We ran PBEsol on neutral V_Sc in tetragonal Cu2ScSi2 [I4/mmm] (pure-element reservoirs, 25-atom supercell) and found that its formation energy is 3.91 eV.
When neutral Se_i in monoclinic Hf2S3Se [Pm] (pure-element reservoirs, 24-atom supercell) is calculated with PET-MAD-S 1.6+D3(BJ) (machine-learned potential), the formation energy is 1.83 eV.
We ran SOGGA on neutral V_As (site 3 of 5) in monoclinic Al7InP3As5 [Cm] (pure-element reservoirs, 48-atom supercell) (remark: doubtful: it includes the strain energy of another functional's geometry) and found that its formation energy is 3.94 eV.
When neutral V_Se in monoclinic Sn2SSe2Te [C2/m] (pure-element reservoirs, 24-atom supercell) is calculated with r2SCAN, the formation energy is 1.22 eV.
We ran vdW-DF-C09 on neutral V_In in tetragonal BiIn2Ca [P4/mmm] (pure-element reservoirs, 32-atom supercell) (remark: doubtful: it includes the strain energy of another functional's geometry) and found that its formation energy is 0.73 eV.
We ran r2SCAN on neutral V_Zr (site 2 of 2) in monoclinic Zr6C3O2 [C2/m] (pure-element reservoirs, 33-atom supercell) and found that its formation energy is 3.91 eV.
When neutral V_Te (site 3 of 5) in triclinic Ti3Te5 [P-1] (tellurium-rich, 32 atoms/cell) is calculated with BEEF-vdW (remark: doubtful: it includes the strain energy of another functional's geometry), the formation energy is 2.65 eV.
We ran HSE06 on neutral V_Pt (5-fold site) in tetragonal Pt3TaCa2Ge4 [P-4m2] (pure-element reservoirs, 30-atom supercell) (remark: doubtful: it includes the strain energy of another functional's geometry) and found that its formation energy is 2.04 eV.
When neutral O_i in orthorhombic NiScNO [Pmmm] (pure-element reservoirs, 32-atom supercell) is calculated with r2SCAN, the formation energy is 0.85 eV.
We ran HSE06 on neutral Hg_Te (3-fold site) in monoclinic HgCd2Te3 [C2] (pure-element reservoirs, 24-atom supercell) (remark: doubtful: it includes the strain energy of another functional's geometry) and found that its formation energy is 1.66 eV.
We ran r2SCAN on neutral V_Ga (site 1 of 6) in rhombohedral Ga6InAs7 [R3m] (pure-element reservoirs, 42-atom supercell) and found that its formation energy is 3.62 eV.
When neutral Sc_Mo (next to 6 Mo and 2 Sc) in orthorhombic Mo5Sc [Cmmm] (scandium-rich, 36 atoms/cell) is calculated with PBEsol, the formation energy is 0.72 eV.
When a neutral Ca-on-Au antisite (next to 12 Au) in CaAu7 [Fm-3m] (32-atom cell, Ca-rich) is calculated with HSE06 (remark: doubtful: it includes the strain energy of another functional's geometry), the formation energy is -2.18 eV.
We ran r2SCAN on neutral V_Ge (site 1 of 2) in 4H-GeC (germanium-rich, 32 atoms/cell) and found that its formation energy is 6.28 eV.
We ran r²SCAN+D3(BJ) on neutral V_Sn (site 2 of 6) in monoclinic ZnSn6CdO8 [Pm] (pure-element reservoirs, 32-atom supercell) and found that its formation energy is 1.62 eV.
We ran r²SCAN+rVV10+SOC on neutral Li_i in rhombohedral HfSrP2 [R3m] (pure-element reservoirs, 28-atom supercell) (remark: doubtful: it includes the strain energy of another functional's geometry) and found that its formation energy is -0.49 eV.